First-principles data

compound & symmetry & theory & remark & mixing enthalpy with respect to Cm Ga₄Al₂P₃As₃ and Cm Ga₄Al₂P₃Sb₃ [meV/atom] \\
\hline
Ga4Al2P3SbAs2 & Cm & SCAN & doubtful: it includes the strain energy of another functional's geometry & 0.720 \\